{"formula": "gadolinium-doped HfO₂ in the polar Pca2_1 phase, Gd on 6.25% of cation sites with compensating V_O on 1.56% of O sites", "case": "(111) thin film, in-plane biaxial strain -3%, one Hf₃₀Gd₂O₆₃ quasirandom supercell, homogeneous ferroelectric switching with the path passing through the tetragonal polymorph", "xc": "HSE06 on r²SCAN+rVV10 geometries", "remark": "not checked against measurements", "switching barrier E_b [meV per formula unit]": 34.6}
{"formula": "HfO₂, polar orthorhombic Pca21 structure, O sublattice 3.12% vacant with no charge compensation", "case": "(001) thin film, ε_biaxial = -2%, Hf₃₂O₆₂ supercell, coherent switching by interchange of the polar and spacer layers", "xc": "r²SCAN+rVV10", "remark": "not checked against measurements", "switching barrier E_b [meV per formula unit]": 83.1, "E_reversed − E_initial (dopants fixed in place) [meV per formula unit]": 11.1, "spontaneous polarization P_s (half the switched charge along c) [μC/cm²]": 60.5}